Simulation summary

Formula; Space group; System; Functional; Remark; Result; lab value
Pb2AgCuS2F2; P-4m2; -; rSCAN; doubtful: it includes the strain energy of another functional's geometry; formation energy -1.15 eV per atom; -
WCo8; I4/mmm; -; mTASK; -; "density of states within about 0.2 eV of the Fermi level 0.791 states/eV per atom; spin polarisation near the Fermi level -27.32 %; largest spin moment on one atom 1.924 μB"; -
V3Se4; P-1; +1.5% uniaxial strain along [001]; LDA; -; "density of states within about 0.4 eV of the Fermi level 0.684 states/eV per atom; largest spin moment on one atom 1.905 μB"; -
TeAsBr; P3m1; -; RPA@r²SCAN; -; energy relative to the C2/m structure -9.65 meV/atom; -
wurtzite-stannite Cu2ZnGeS4; Pmn21; -1.6% uniaxial strain along [010]; MACE-MPA-0+D3(BJ) (machine-learned potential); -; "energy relative to the unstrained cell 1.206 meV/atom; uniaxial stress, positive in tension -1.306 GPa"; -
ZnY2SnN4; I-42m; -; MS0; -; hole mass (harmonic mean over directions) 1.048 m_e; -
CoGeO3; R32; ferromagnetically ordered; HSE06; -; theoretical band gap 2.87 eV; -
Sc5Pt4Ga; P4/mmm; -; vdW-DF; doubtful: it includes the strain energy of another functional's geometry; formation energy -1.16 eV per atom; -
Fe2CoMn3; P2/m; external pressure of 4 GPa; BLYP; -; net magnetic moment 0.00 μB per atom; -
RhCo6Pt; P-6m2; -; MACE-MPA-0 (machine-learned potential); -; "elastic constant C44 82.60 GPa; Poisson's ratio (Hill average) 0.307; longitudinal speed of sound in a polycrystal 5.531 km/s; transverse speed of sound in a polycrystal 2.920 km/s; elastic Debye temperature 424.1 K"; -
Cu2ZnSnS2Se2; P1; P1 ordering, 50% unlike pairs; r2SCAN; -; formation energy -0.52 eV per atom; -
Na3LuCl6; R-3; -; PET-OMAD-S+D3(BJ) (machine-learned potential); -; lowest optical phonon at the zone centre (negative if imaginary) 53.12 cm⁻¹; -
Al2SeSCl2; Pm; -; PBEsol+D3(BJ); -; formation energy -1.24 eV per atom; -
La3Cu3Sb4; I-43d; +1.5% equibiaxial strain in (110); PBE0; -; "onset of strong absorption (10 per μm) 1.822 eV; reflectance at 589 nm 49.09 %; refractive index at 589 nm 5.494; extinction coefficient at 589 nm 0.996; refractive index at 193 nm 1.500; extinction coefficient at 193 nm 2.506"; -
Cu3Au-type SnNi3; -; -; SevenNet-0 (machine-learned potential); -; "longitudinal speed of sound in a polycrystal 5.073 km/s; transverse speed of sound in a polycrystal 2.372 km/s; elastic Debye temperature 338.6 K"; -
LaCu6As2; P4/mmm; same cell size and shape as SrCu6As2; r2SCAN; -; "mean distance to the nearest neighbour 2.554 Å; mean distance from the La site to its 16 nearest neighbours 3.389 Å"; -
InAs; P-6m2; -; WC; doubtful; mean Fermi velocity 9.346 10⁵ m/s; -
HfTiPtS6; P3m1; -; vdW-DF3-opt2; -; formation energy -1.24 eV per atom; -
Ru2In3Pb; Fmmm; -; r2SCAN; -; "lattice constant a 6.176 Å; lattice constant b 9.149 Å; lattice constant c 9.178 Å; density 9.655 g/cm³; mean distance to the nearest neighbour 2.762 Å"; -
Sc3Cu4; I4/mmm; -0.8% equibiaxial strain in (001); HSE06; -; volume 16.6 Å³ per atom; -
BaSr3S4; P4/mmm; -; LDA; -; hole mass (harmonic mean over directions) 0.505 m_e; -
Bi2GeO5; Cmc2_1; -; r2SCAN; -; mean electron effective mass 0.50 electron masses; -
SrCaF4; P4/mmm; -1% biaxial strain in the (001) plane; HSE06; -; strain normal to the (001) plane 0.609 %; -
wurtzite HgTe; -; -; PBEsol; -; "elastic constant C44 11.42 GPa; Poisson's ratio (Hill average) 0.352; longitudinal speed of sound in a polycrystal 2.755 km/s; transverse speed of sound in a polycrystal 1.317 km/s; elastic Debye temperature 135.2 K"; "HgTe (F-43m): Poisson's ratio 0.35 (290 K, Hill average from single-crystal stiffnesses), longitudinal speed of sound 2.76 km/s (298 K); HgTe (zinc blende, F-43m): Debye temperature 142 K (from elastic constants)"